{"compound": "InAs (indium monoarsenide)", "system": "selenium incorporated on the arsenic sublattice, charge +1, no free-carrier scattering, 1e20 defects/cm³", "method": "PBEsol (partly with r2SCAN force constants) + T-matrix and Boltzmann transport", "remark": "the same calculation in r2SCAN missed its lab check on dopants that give free carriers; the defect's scattering is probably a little low; the host's gap nearly or wholly closes in this functional", "lattice thermal conductivity at 300 K with defect scattering from force-constant changes only [W/mK]": 18.1}
{"compound": "monoclinic HfO2", "space_group": "P21/c", "system": "Si on Hf's site, charge -2, no free-carrier scattering, 1e20 defects/cm³, averaged over directions", "method": "PBEsol (partly with r2SCAN force constants) + T-matrix and Boltzmann transport", "remark": "the same calculation in r2SCAN missed its lab check on dopants that give free carriers; the defect's scattering is probably a little low; the host's anharmonic force constants fit less well than usual", "phonon thermal conductivity at 300 K with mean free paths limited to 20 nm by boundary scattering [W/mK]": 4.63, "phonon thermal conductivity at 300 K with mean free paths limited to 100 nm by boundary scattering [W/mK]": 6.97, "phonon thermal conductivity at 300 K with mean free paths limited to 1000 nm by boundary scattering [W/mK]": 9.60}
{"compound": "C (carbon)", "space_group": "Fd-3m", "system": "fluorine interstitial defect, neutral, 1 unpaired electron, 1e20 defects/cm³", "method": "r2SCAN + T-matrix and Boltzmann transport", "remark": "this method missed its lab check; leaves out scattering by the defect's spin or reorientation; rough, as an atom is too loosely held to be harmonic", "phonon thermal conductivity at 300 K with mean free paths limited to 20 nm by boundary scattering [W/mK]": 67.1, "phonon thermal conductivity at 300 K with mean free paths limited to 100 nm by boundary scattering [W/mK]": 210, "phonon thermal conductivity at 300 K with mean free paths limited to 1000 nm by boundary scattering [W/mK]": 524}
{"compound": "ZnO (zinc monoxide)", "system": "arsenic incorporated on the oxygen sublattice, charge -1, no free-carrier scattering, averaged over directions", "method": "PBEsol (partly with r2SCAN force constants) + T-matrix and Boltzmann transport", "remark": "the same calculation in r2SCAN missed its lab check on dopants that give free carriers; the defect's scattering is probably a little low", "lattice heat conductivity for 1 × 10¹⁷ defects per cubic centimetre at 300 K [W/mK]": 46.3, "lattice thermal conductivity κL (300 K, 1e18 defects/cm³) [W/mK]": 45.6, "lattice thermal conductivity at 300 K for a defect concentration of 1 × 10¹⁹ cm⁻³ [W/mK]": 40.7, "lattice contribution to the thermal conductivity at 300 K with 1 × 10²⁰ defects per cm³ [W/mK]": 26.5, "phononic thermal conductivity at 300 K with 1 × 10²¹ defects per cubic centimetre [W/mK]": 11.1}
{"compound": "MgO", "space_group": "Fm-3m", "system": "Nb on Mg's site, charge +3, no free-carrier scattering, 1e20 defects/cm³", "method": "HSE06 (partly with r2SCAN force constants) + T-matrix and Boltzmann transport", "remark": "the same calculation in r2SCAN missed its lab check on dopants that give free carriers", "lattice thermal conductivity at 300 K with defect scattering from the mass difference only [W/mK]": 45.3}
{"compound": "ZnInGaO4", "space_group": "R3m", "system": "P on O's site, ordered model, (3 Ga + 1 Zn)-coordinated O site, charge +1, P relaxed off the site, no free-carrier scattering, 1e20 defects/cm³", "method": "r2SCAN + T-matrix and Boltzmann transport", "remark": "this method missed its lab check on dopants that give free carriers; the defect's scattering is probably a little low; the real, disordered material conducts heat much less well", "in-plane (⊥ c) lattice thermal conductivity at 300 K [W/mK]": 20.0, "lattice thermal conductivity along the c axis at 300 K [W/mK]": 16.3}
{"compound": "GaN (gallium mononitride)", "system": "aluminum incorporated on the gallium sublattice, neutral, 1e20 defects/cm³", "method": "r2SCAN + T-matrix and Boltzmann transport", "remark": "this method missed its lab check", "in-plane (⊥ c) lattice thermal conductivity at 300 K [W/mK]": 175, "lattice thermal conductivity along the c axis at 300 K [W/mK]": 170}
{"compound": "Ge (germanium)", "system": "tungsten on a lattice site, neutral, 2 unpaired electrons, 1e20 defects/cm³", "method": "r2SCAN + T-matrix and Boltzmann transport", "remark": "this method missed its lab check; leaves out scattering by the defect's spin or reorientation", "lattice thermal conductivity at 300 K with defect scattering from the mass difference only [W/mK]": 41.2, "lattice thermal conductivity at 300 K with defect scattering from force-constant changes only [W/mK]": 43.9}
{"compound": "4H-carborundum", "space_group": "P6_3mc", "system": "germanium incorporated on the carbon sublattice, 4H polytype, hexagonal (h) C site, neutral, averaged over directions", "method": "HSE06 (partly with r2SCAN force constants) + T-matrix and Boltzmann transport", "remark": "the same calculation in r2SCAN missed its lab check; rough, as it's largely extrapolated to long waves", "phononic thermal conductivity at 300 K with 1 × 10²¹ defects per cubic centimetre [W/mK]": 74.5}
{"compound": "cubic boron monoarsenide", "system": "antimony incorporated on the boron sublattice, charge +1, 1 unpaired electron, no free-carrier scattering", "method": "HSE06 (partly with r2SCAN force constants) + T-matrix and Boltzmann transport", "remark": "the same calculation in r2SCAN missed its lab check on dopants that give free carriers; leaves out scattering by the defect's spin or reorientation; rough, as it's largely extrapolated to long waves; from a small supercell, whose images affect the defect strongly", "phononic thermal conductivity at 300 K with 1 × 10²¹ defects per cubic centimetre [W/mK]": 28.4}
{"compound": "InP (indium monophosphide)", "system": "gadolinium incorporated on the indium sublattice, neutral, 1e20 defects/cm³", "method": "r2SCAN + T-matrix and Boltzmann transport", "remark": "this method missed its lab check", "phonon thermal conductivity at 300 K with mean free paths limited to 20 nm by boundary scattering [W/mK]": 3.90, "phonon thermal conductivity at 300 K with mean free paths limited to 100 nm by boundary scattering [W/mK]": 8.39, "phonon thermal conductivity at 300 K with mean free paths limited to 1000 nm by boundary scattering [W/mK]": 15.2}
{"compound": "GaAs (gallium monoarsenide)", "system": "carbon incorporated on the gallium sublattice, neutral, 1 unpaired electron, 1e20 defects/cm³", "method": "PBEsol (partly with r2SCAN force constants) + T-matrix and Boltzmann transport", "remark": "the same calculation in r2SCAN missed its lab check; leaves out scattering by the defect's spin or reorientation; the change in the bonds probably reaches beyond the atoms calculated; from a small supercell, whose images affect the defect strongly", "lattice thermal conductivity at 300 K with defect scattering from the mass difference only [W/mK]": 31.0, "lattice thermal conductivity at 300 K with defect scattering from force-constant changes only [W/mK]": 27.4}